r2SCAN predicts that a single oxygen vacancy flanked by 2 N that substitute for 2 O, near the interface of amorphous HfO₂ on amorphous In₂O₃ (0.6 Å into the amorphous In2O3 from interface 1) (remark: one site in one model; shallow levels aren't counted; the defect moves or rebonds away from this site; includes a wider rearrangement of the stack; a more oxidized form may be more stable) has a stable charge with the Fermi level at the VBM of amorphous In2O3 of 6 e and a stable charge with the Fermi level at the CBM of amorphous In2O3 of 3 e.